crystal, symmetry, system, theory, result
In2Ga2P3As, Pmm2, -2% uniaxial strain along [100], DFT (LDA), volume 22.6 Å³/atom
strontium hydride (SrH2), Fm-3m, -, DFT-PBEsol, calculated smallest direct gap 2.594 eV